DFT results

crystal, space group, case, functional, remark, result
A-La2O3, -, B interstitial (B_i), r²SCAN with HSE06 band edges, r2SCAN misplaces the host's 4f levels; a lower state may be missing; the host's gap may be too narrow, (-1/+3) level relative to the valence band maximum 4.00 eV; (-1/+3) level's depth below the conduction band minimum 1.28 eV; (-3/-1) level relative to the valence band maximum 4.32 eV; (-3/-1) level's depth below the conduction band minimum 0.97 eV
Si2ON2, Cmc2_1, As on the O site (As_O), HSE06, the host's gap may be too narrow; not checked against measurements, (0/+1) level relative to the valence band maximum 1.40 eV; (0/+1) level's depth below the conduction band minimum 5.19 eV; (-1/0) level relative to the valence band maximum 3.18 eV; (-1/0) level's depth below the conduction band minimum 3.42 eV